Simulation summary

| Compound | Space group | Case | Functional | Result |
|---|---|---|---|---|
| Nb₂V₃Mo₆ | C2/m | - | r2SCAN | interband contribution to ε2 at 3 eV 22; interband contribution to ε2 at 5 eV 17 |
| Sr2Ir2Al3 | C2/m | - | r2SCAN | volume-specific absorption cross-section σ_abs/V of a small sphere in H₂O (400–700 nm) 23 μm²/μm³; volume-specific absorption cross-section σ_abs/V of a small sphere in H₂O (700–1350 nm) 7.0 μm²/μm³ |
| Nb₂Ru₂Zn | Cmcm | 99Ru Mössbauer spectrum | r2SCAN | ⟨δ⟩ relative to Ru metal -0.18 mm/s |
| Cs₂LiPuBr₆ | P3̄m1 | - | r²SCAN+rVV10 | theoretical energy gap 1.04 eV |
| Tl₅PaS₄ | C2/m | - | HSE06 | theoretical energy gap 0.00 eV |
| ScMn₆Sn₆ | P6/mmm | - | r2SCAN | ΔEf -0.15 eV/atom |
| Ba3ZrV2O9 | C2 | - | r²SCAN+U shifted to the HSE06 gap | refractive index at 589 nm for light polarized along b 2.30; refractive index at 589 nm at 44° to the c axis 2.33; refractive index at 589 nm in a direction 44° from the a axis 2.40 |
| Zr₃Ni₈Cu | R3m | - | r2SCAN | copper electric field gradient (Vzz) -0.29 ×10²¹ V/m²; ηQ(Cu) 0.00; modulus of the copper nuclear quadrupole coupling e²Qq/h 1.52 MHz; highest zero-field quadrupole resonance frequency of the Cu nuclei 0.758 MHz |
| Sr₃Zn₂ | Immm | - | r2SCAN | Sr-4d N(EF) per eV per Sr atom 1.01; Zn-3d N(EF) per eV per Zn atom 0.005 |
| AgAu₄Sb | Cmmm | - | r2SCAN | electronic DOS at the Fermi energy 0.32 per eV per atom |
| Mg₅Pd₄Al | P4/mmm | - | r2SCAN | mean Mg Bader volume 5.6 Å^3; mean Pd Bader volume 26.7 Å^3; mean Al Bader volume 27.6 Å^3 |
| TiMo2Ga2 | P4/mbm | - | r2SCAN | intraband plasma frequency 2.00 eV; RMS Fermi velocity 2.45 ×10⁵ m/s; electrical resistivity times electron MFP 33.4 ×10⁻¹⁶ Ω m²; minimum plasma energy ħω_p 1.89 eV; largest principal value of ωp 2.19 eV; resistivity × MFP along the best axis 24.3 ×10⁻¹⁶ Ω m² |
| Mg₃AuN | Pm3̄m | - | r2SCAN | volume-specific absorption cross-section σ_abs/V of a small sphere in H₂O (400–700 nm) 36 μm²/μm³; volume-specific absorption cross-section σ_abs/V of a small sphere in H₂O (700–1350 nm) 5.5 μm²/μm³ |
| C12H10Br4 | P-1 | - | r²SCAN with spin–orbit coupling | VB spin splitting 0.00 meV; k-linear spin-splitting coefficient of the valence band 0.00 eV Å; spin splitting ΔCB 0.00 meV; linear spin-splitting coefficient of the conduction band 0.00 eV Å |
| RbSe₂IO₈ | C2/m | - | r2SCAN | theoretical min. direct gap 2.81 eV; theoretical E_gap with SO coupling 2.63 eV |
| beta-ZnP₂O₆ | - | - | r2SCAN | Pugh ratio (K/G) 2.02; longitudinal elastic wave velocity (vl) 4.31 km s⁻¹; transverse acoustic velocity 2.36 km s⁻¹; mean sound velocity vm 2.63 km s⁻¹; ΘD 331 K; κ_min 0.90 W/(m·K) |